gaseous MoO2Me, name: methyldioxomolybdenum by binary-encounter-Bethe (BEB) theory on Hartree-Fock orbitals with an ωB97M-V threshold (remark: not checked against measurements; Hartree-Fock's electronic state may differ from DFT's) => electron-impact total ionization cross section (TICS) at 70 eV 9.35 Å², electron-impact total ionization cross section (TICS) at 100 eV 9.45 Å², electron-impact total ionization cross section (TICS) at 200 eV 7.95 Å², electron-impact total ionization cross section (TICS) at 500 eV 4.89 Å², electron-impact total ionization cross section (TICS) at 1000 eV 3.03 Å²
IrAl (Pm-3m, #221), randomly located aluminum vacancy defects (V_Al), defect-to-lattice-site ratio 6.1:100, corresponding to 12% of the aluminum positions by LDA on PBEsol geometries => Fermi-level DOS per atom 0.24 states/(eV atom)
amorphous Si3N4 terminated with 4.3 F atoms and 4.3 NH groups per nm², etch step (*N)SiF3 + HF(g) + HF(g) → *NH + HF(g) + SiF4(g) (HF breaking the last Si-N back bond, with a second HF as the proton's relay; once the site has reacted with 2 HF), initial d(Si-F) = 1.57, 1.57, 1.58 Å and d(Si-N) = 1.68 Å at the reacting Si, 1.68 Å bond broken, cell area 1.16 nm² by RPBE//r2SCAN+rVV10 (remark: not checked against measurements; its edge-sharing tetrahedra may be unusually reactive; one patch of a glass that a learned potential made; one site of one small amorphous model; the reference surface relaxed to a lower form; the surface is metastable, as it has a lower form) => ΣE(isolated products) − ΣE(isolated reactants) -0.75 eV, reaction energy from separated reactants to adsorbed products -0.71 eV, total desorption energy of the two gaseous products -0.04 eV
V_O near the a-Al2O3/a-SiO2 interface, 3-coordinated site (all Al) in amorphous Al2O3, 4.1 Å away from interface 2 by DFT (r2SCAN) (remark: one site in one model; a metastable level in HSE06; includes a wider rearrangement of the stack; the carrier is trapped on other atoms nearby; the same calculation in HSE06 missed its lab check) => thermodynamic charge-state transition energy (+1/0) measured from the valence band top of amorphous Al2O3 3.41 eV
ScF3(100) (5-fold-coordinated site), reaction Sc* + F* + SiBr4(g) → ScBr* + SiFBr3(g) at a top Sc atom (originally bonded to 5 F), simulation cell with a 1.62 nm² cross-section parallel to the surface by HSE06-D3(BJ)//r2SCAN+rVV10 (remark: not checked against measurements) => reaction energy ΔE for taking up the ligand -0.48 eV
intermediate complex in the ligand exchange GaF3 + AlH3 → GaHF2 + AlH2F in the gas phase, singlet state, old and new bonds both present by PW6B95-D3(BJ)//ωB97X-D3(BJ) (remark: not checked against measurements) => enthalpy change from the free reactants at 298 K -198.2 kJ/mol
diamond cubic Si (Fd-3m), O on Si's site, charge -1, 1 unpaired electron, O relaxed off the site, like an interstitial beside a vacancy, no free-carrier scattering, 1e20 defects/cm³ by r2SCAN + T-matrix and Boltzmann transport (remark: this method missed its lab check on dopants that give free carriers; leaves out scattering by the defect's spin or reorientation) => relative decrease in lattice thermal conductivity κL at room temperature 61 %, thermal resistivity increment ΔW (300 K) 9.7 m K/kW
organosilicate glass (SiCOH) with two methyl groups to three Si (modelled as Si27C18O45H54), reaction Si-O + H2 → Si-H + H-O of one molecule with one Si-O bond, lowest found in a search over such bonds by r2SCAN on r2SCAN+rVV10 geometries (remark: the same calculation in r2SCAN+rVV10 missed its lab check on reaction energies; the glass is a bond-switching model) => ΔE_rxn (vs. free molecule + empty glass, negative = favourable) 0.93 eV